First-principles data

When C₁₂H₃₀Cl₃CoN₆ (R-3) is calculated with r2SCAN+rVV10, the nearest-neighbour bond length d(N–H) is 1.03 Å, the nearest-neighbour bond length d(H–C) is 1.09 Å, the nearest-neighbour bond length d(N–Co) is 1.99 Å and the nearest-neighbour bond length d(H–Cl) is 2.26 Å. When AlInSe₂Te₂Zn (P1) is calculated with r2SCAN+rVV10 shifted to the HSE06 gap, the RI at 589 nm (53° from the c axis) is 2.97, the principal refractive index at 589 nm (19° from a) is 3.02 and the RI at 589 nm (vibration direction 34° from b) is 3.17. When Ga₃GeRhY (I4mm) is calculated with r²SCAN, the modulus of rigidity is 44.6 GPa, the E-modulus is 116 GPa, the Poisson coefficient is 0.30, the ρ is 7.14 g/cm3, the bulk modulus B is 96.0 GPa and the A_U is 0.28. We ran HSE on K5LiBi2 (P63/mmc) and found that its calculated band gap is 0.53 eV.